First-principles data

Q: What does DFT (PBEsol) give for rhombohedral CdHg4S5 (space group R3m, no. 160)?
A: The crystallographic density Dx is 7.046 g/cc, the mean nearest-neighbor separation is 2.541 Å, the lattice parameter a is 4.157 Å, the lattice constant c is 50.78 Å and the ⟨dNN⟩ (Hg site, 4-fold coordination) is 2.547 Å.

Task: estimate the r2SCAN meta-GGA result for khatyrkite (Al2Cu).
Answer: formation energy per atom -0.2 eV atom⁻¹
When it is measured, the formation enthalpy is -9.75 kcal/mol (298 K).